Calculations on GaPtFeO6 (space group P-31c) with HSE yield a calculated band gap of 0.55 eV.